We ran rev-vdW-DF2//r2SCAN+rVV10 on the etch step (*O)3Si(OH) + HF(g) + HF(g) → (*O)2SiF(OH) + *OH + HF(g) (HF breaking the Si-O back bond, with a second HF as the proton's relay) on α-cristobalite SiO2(101) with a single-silanol density of 4.9 × 10^14 cm⁻² (surface unit cell of 1.63 nm²) (remark: not checked against measurements) and found that its total binding energy of the two co-adsorbed molecules before reaction (negative if bound) is -1.24 eV, its ΔE_rxn (separated reactants → separated products) is 0.14 eV, its E_rxn at the best site found, isolated reactants to isolated products is -0.34 eV and its reaction energy from the separated reactants to the adsorbed products, before desorption is -0.43 eV. We ran HSE06-D3(BJ)//r2SCAN+rVV10 with a CCSD(T) cluster correction on the etch step (*Si)(*SiH)SiF2 + HF(g) + H2O(g) → (*Si)SiF3 + *SiH2 + H2O(g) (HF breaking the Si-Si chain bond, with H2O as the proton's relay; once the site has reacted with 1 HF) on H-terminated Si(110) (one H per surface Si atom) (1.25 nm² supercell) (remark: not checked against measurements) and found that its total binding energy of the two coadsorbed reactants relative to the free molecules and surface (negative if bound) is -0.68 eV, its ΔE (separated reactants → separated products) is -0.64 eV, its reaction energy from separated reactants to adsorbed products is -0.84 eV and its desorption energy E_des of the volatile product is 0.21 eV.